First-principles data

Task: estimate the HSE06 hybrid DFT result for the (11-20) facet of IrKS₂ (P-3m1) (3.7 Å film).
Answer: ionisation energy 3.58 eV